DFT results

- Au$_{3}$Sn$_{2}$Ge$_{2}$ [C2/m]: PET-OMat-S (machine-learned potential) (remark: without LO-TO splitting) highest phonon wavenumber at q = 0 (without LO–TO splitting) 198 cm-1
- Mg2SiO4 [Cmc21], B substituting for Si, 1 in 6: DFT-LDA total magnetization of the cell 0.999 μ_B, maximum local spin moment 0.460 μ_B